Calculated properties

formula, symmetry, case, theory, remark, result
"aqueous Si–N cleavage in a silicon nitride cluster model (ring SiF2NH(SiH2NH)3, site SiF2-NH, etching species HF2⁻)", -, "microsolvated by 3 extra waters, 1 mol/L etchant, associative route", PBE0-D3(BJ)/SMD//B3LYP-D4, this method missed its lab check, "G(TS3, Si-O forming) − G(separated reactants) at 25 °C 36.6 kJ mol⁻¹; ΔG for forming the fourth intermediate, an adduct, from the isolated reactants at 25 °C 18.6 kJ mol⁻¹; free-energy change at 25 °C on going from the separated reactants to the fourth transition state (in which Si–N breaks and H is transferred) 29.3 kJ mol⁻¹; ΔG of the product complex vs. separated reactants (25 °C) -50.3 kJ mol⁻¹"
Ru2Si, Pnma, "free-standing 0.8 nm thick (010) film, number of atomic layers: 4, T: 300 K, transport axis: [001]", PBEsol on rescaled r²SCAN geometries, not checked against measurements, Sharvin conductance per unit width 3.13 G₀/nm; ballistic conductance per unit cross-sectional area 0.304 ×10¹⁵ S/m²; area-normalized ballistic conductance relative to bulk 0.555; conductivity relative to bulk at the same constant relaxation time 0.382
"thermal ALD of Ru on Ru(10-11) from Ru(Me-amd)2(CO)2, then O2", -, "doses: 10 Pa for 2 s then 100 Pa for 10 s, with 5 s purges, Me-amd: N,N'-dimethylacetamidinate", a mean-field microkinetic model on optB88-vdW//rev-vdW-DF2 (worse than guessing on published processes), "this model missed its lab check; the precursor already loosens a ligand as it lands; the model has no sink for the precursor's carbon, so any that stays limits growth; saturation is unsure, as dense layers rebuild the surface", T_min of the ALD window (scan range 50–400 °C) 225 °C
ligand redistribution TaH2Cl3(g) + AlH3(g) → TaH3Cl2(g) + AlH2Cl(g), -, -, r²SCAN-D4//ωB97X-D3(BJ), not checked against measurements, ΔH_rxn at 298 K -5.9 kJ mol⁻¹
S diffusion along the coincidence interface of Cu(111) with N-terminated wurtzite AlN(000-1), -, "13:9 supercell match, relative rotation 13.9°, with the strain (-2.2% and -2.2%) applied to AlN", r2SCAN, this method missed its lab check; an idealized interface; the cell's two interfaces act on each other across the thin layer, migration barrier of the S_Cu–V_Cu complex in the [-101] direction 1.19 eV; migration barrier of the S_Cu–V_Cu complex in the [1-21] direction 1.19 eV; energy barrier for S interstitial or interstitialcy migration along [-101] 0.57 eV; energy barrier for S interstitial or interstitialcy migration along [1-21] 0.57 eV
N on O's site with added F near the interface of amorphous Al2O3 on amorphous InGaZnO4, -, 2.5 Å into the amorphous InGaZnO4 from interface 1, HSE06, one site in one model; the glass itself may hold the carrier; includes a wider rearrangement of the stack; an unsure charge correction; this method missed its lab check, (+4/-2) charge transition level above the VBM of amorphous InGaZnO4 2.16 eV
ligand redistribution W(CH3)6(g) + AlH3(g) → WH(CH3)5(g) + AlH2(CH3)(g), -, -, ωB97M-V//ωB97X-D3(BJ), not checked against measurements, ΔH_rxn at 298 K -47.1 kJ mol⁻¹; ΔGr at 1 bar and 100 °C -62.8 kJ mol⁻¹; ΔGr at 1 bar and 200 °C -66.5 kJ mol⁻¹; ΔGr at 1 bar and 300 °C -70.1 kJ mol⁻¹; ΔGr at 1 bar and 400 °C -73.6 kJ mol⁻¹
Mo(110) with half a monolayer of O adsorbed at three-fold hollows in a (2×1) pattern, -, "Cl atom (bonded to W; Cl-W 2.29 Å) of intact adsorbed WCl5, at a coverage of 0.89/nm²", r²SCAN ΔSCF on r²SCAN+rVV10 geometries, "not checked against measurements; partly dissociated, with a bond stretched by over 18%; at best metastable, as a reacted form is lower", "Cl 2p3/2 BE shift, initial-state part (adsorbate-free surface WF added, reference: Cl bonded to H in gas-phase HCl) -0.64 eV"
α-cristobalite SiO2(101) slab with 4.9 single Si–OH groups per square nanometer of surface, -, "reaction O-Al(iBu)2* + NH3 → O-Al(iBu)(NH2)* + isobutane (co-reactant's ligand exchange; following O-H* + Al(iBu)3 → O-Al(iBu)2* + isobutane; the grafted Al is bonded to one O and one OH of the surface), cell area 1.63 nm²", rev-vdW-DF2//r²SCAN+rVV10, r2SCAN+rVV10 missed its lab check on barriers; a barrierless path may exist, E_act (adsorbed reactants → TS) 0.85 eV; ETS relative to the separated reactants -0.23 eV; backward activation energy from the adsorbed product complex 0.46 eV
gaseous SnCpCl3, -, name: trichloro(cyclopentadienyl)tin, G0W0@ωB97X-D3(BJ)//ωB97X-D3(BJ), not checked against measurements, "negative of the energy of occupied level 8 relative to vacuum, counted from the highest, degenerate levels grouped 14.5 eV; negative of the energy of occupied level 9 relative to vacuum, counted from the highest, degenerate levels grouped 14.7 eV; negative of the energy of occupied level 10 relative to vacuum, counted from the highest, degenerate levels grouped 16.9 eV; negative of the energy of occupied level 11 relative to vacuum, counted from the highest, degenerate levels grouped 17.8 eV; negative of the energy of occupied level 12 relative to vacuum, counted from the highest, degenerate levels grouped 18.4 eV; negative of the energy of occupied level 13 relative to vacuum, counted from the highest, degenerate levels grouped 18.8 eV"
"thermal ALD of ZrAl3 on Al-terminated D023-ZrAl3(110) from ZrCl4, then AlH3(N(CH3)3)", -, "doses: 10 Pa for 2 s then 100 Pa for 10 s, with 5 s purges", a mean-field microkinetic model on optB88-vdW//rev-vdW-DF2 (worse than guessing on published processes), "this model missed its lab check; some by-products' volatility is assumed; the cycles deposit an excess of the co-reactant's metal, off the film's composition; the amount may depend on the film's assumed reach; the co-reactant alone keeps depositing its own metal", net Al GPC at 300 °C 1.2e+07 atoms/nm²; net Zr GPC at 300 °C 4.9 atoms/nm²; net Al GPC at 400 °C 1.1e+07 atoms/nm²; net Zr GPC at 400 °C 6.3 atoms/nm²
amorphous phase of In-Ga-Zn-O with 2:1:2 cation stoichiometry, -, "In atom (with a share of the trapped electrons; neighbours O at 2.11, 2.18 and 2.25 Å; nearest metal In at 2.89 Å; 4.06 Å from the defect) at interstitial H (charge -1; as a hydroxyl; nearest metals Zn at 2.4 Å, In at 2.5 Å, Zn at 2.7 Å, In at 2.9 Å and In at 3.0 Å)", r2SCAN, "such values missed their lab check, which had only other elements; a learned potential made the glass; it may ionize in a larger cell; metals trap two of the electrons, and in HSE06 such forms are almost never as stable as charge +1", ¹¹⁵In C_Q -310 MHz; EFG asymmetry parameter η 0.78
"adsorption of O3 on InP(100)-(2×2) with P–P dimers, each bonded to one H", -, 0.72 intact molecules per nm², RPBE-D3//r²SCAN+rVV10, "not checked against measurements; at best metastable, as a reacted form is lower in r2SCAN+rVV10; a bond of the surface opens", "E_slab+ads − E_slab − E_ads,free -2.22 eV"
amorphous SnO2, -, "one N2 molecule, at one cell's bottleneck, in a ring of 5 Sn and 5 O atoms, centred 1.75 Å from the nearest atom of the undisturbed glass, closest contact N to O 2.25 Å", r²SCAN on r²SCAN+rVV10 geometries, "not checked against measurements; a learned potential made the glass; bonds of the glass change; for the intact gas, which may also react with the glass", "percolation barrier for permeation through the glass, measured from the free gas 5.36 eV; diffusion activation energy ED (maximum along the most favourable pathway through the glass, measured from the most stable site) 3.47 eV"
HfZrO4, Pc, "La on Zr's site next to interstitial H, an ordered alloy, in its lowest form at each charge", HSE06, not checked against measurements, "minimum principal component of the elastic dipole tensor for q = 0 (positive = expansive) 16.8 eV; P2 (q = 0), elastic dipole tensor eigenvalue with P1 ≤ P2 ≤ P3 (positive for expansion) 20.1 eV; maximum eigenvalue of the elastic dipole tensor Pij for q = 0 (positive = expansive) 22.2 eV"
glassy Hf2Si2O5N2, -, "reaction Si-O + H2 → Si-H + H-O of one molecule with one Si-O bond, at the bond site of the lowest-energy saddle point identified", rev-vdW-DF2 on r²SCAN+rVV10 geometries, "barely checked against measurements; a learned potential made the glass; probably about 0.2 eV too low, to judge by coupled cluster on molecules; the search is unsure in glasses with a metal; the attacked bond doesn't fully break; a higher saddle may lie on the way; includes the molecule's move from another atom, where it may react more easily", E_act with respect to the molecule's most favorable state next to the bond 0.65 eV
the gas-phase dissociation SiMe2(OEt)2 → SiMe(OEt)2 + CH3, -, -, CCSD(T)//ωB97X-D3(BJ), not checked against measurements, D_0 4.07 eV
"hydroxylated wurtzite ZnO(10-10), with 3.0 terminal OH, 3.0 bridging OH and 3.0 H2O per nm²", -, "surface O atom (bonded to Zn, and to Ti of the adsorbate; 0.1 Å above the adsorbate-free surface's top heavy atom) beside the adsorbed product of the step O-H* + Ti(OiPr)4 → O-Ti(OiPr)3* + iPrOH, coverage 0.75 per nm²", r²SCAN+rVV10, the product may have lower forms, O–Zn bond length 1.87 Å; bond length between surface O and adsorbate Ti 1.71 Å
clean GaSb(110), -, "reaction Sn (adatom) + Ga (top layer) → Sn (top layer) + Ga (adatom) (incorporation of an adatom), 1.58 nm² cell", r²SCAN+rVV10, -, Bader charge of Sn as an adatom 0.29 e; net Bader charge of the top-layer Sn atom 0.17 e
ferroelectric orthorhombic HfO2, -, "Si_{Hf}-Ta_{Hf} complex, lowest-energy structure taken separately for each charge", HSE06, not checked against measurements, "algebraically smallest eigenvalue of Pij, the elastic dipole tensor, in the +1 charge state with EF at the valence-band edge (positive if the crystal expands) -15.6 eV; elastic dipole P_mid (intermediate eigenvalue, positive for outward expansion of the crystal), charge +1, EF = VBM -3.9 eV; largest principal elastic dipole component, q = +1, Fermi level referenced to and set at the VBM (positive sign for lattice dilation) 7.7 eV"
the reaction CH3CH(CH3)OH* → CH3CH(CH3)O* + H* on Rh(111) precovered with 6.0 Cl per nm², -, 1.01 nm² cell, harmonic transition-state theory on optB88-vdW//rev-vdW-DF2, "the same calculation in rev-vdW-DF2 missed its lab check on clean surfaces' barriers; may be too fast, as any rise to the separated fragments isn't counted", "log10(k1/s⁻¹), forward step, T = 200 °C 1.8; log10(k1/s⁻¹), forward step, T = 300 °C 3.7; log10(k1/s⁻¹), forward step, T = 400 °C 5.0"
hydroxylated bixbyite In2O3(111) with 3.4×10¹⁴ cm⁻² bridging OH groups, -, "reaction O-H* + In(EtCp) → O-In* + EtCpH (first ligand exchange), 1.78 nm² supercell", rev-vdW-DF2//r²SCAN+rVV10, not checked against measurements; a bond of the adsorbed molecule has already changed, "adsorption energy before reaction, E(adsorbed) − E(separated) -1.75 eV"
InAlP2 (P-4m2) doped with germanium to 3.4×10²⁰ cm⁻³ (3.12% of the aluminum sites), -, "non-SOC calculation, ordered alloy host at its undoped r2SCAN lattice constants, periodic neutral impurity array", LAK on r²SCAN geometries, not checked against measurements, "dopant-induced VB edge shift (host-core reference) -0.007 eV; fraction of spectral weight preserved at the valence band edge 100 %; Ge-projected weight of the valence-band edge 0.2 %; VBM spin splitting (minority − majority) 0.008 eV; shift of the conduction band minimum on doping, referenced to the host atomic cores -0.011 eV; Bloch spectral weight of the CB edge 100 %"
combined attack of H3PO4(aq) and H3O⁺(aq) that cleaves the Si–N bond in silicon nitride modeled as the cluster Si(NH2)F2-NHSiH3, -, "3 additional explicit water molecules, 1 M preassociated etchant, alternative associative pathway, not the lowest path found", ωB97M-V/C-PCM//B3LYP-D4, this method missed its lab check; ωB97M-V's Si-N barriers are far below those from measured etch rates, "free energy of activation ΔG_act (25 °C, max. rise from reactants or any prior minimum) 51.4 kJ mol⁻¹"